Simulation summary

Compound, Space group, System, Method, Remark, ⁹¹Zr quadrupole coupling constant CQ [MHz], Asymmetry parameter η
monoclinic ZrO2, P21/c, "interstitial F next to interstitial H, charge -1, spin 1/2, about C1 symmetry, nucleus: Zr with 7 O at 2.06 to 2.28 Å, 3.34 Å from the atom with the most spin", HSE, not checked against measurements; this charge is never the stable one, -21.2, 0.13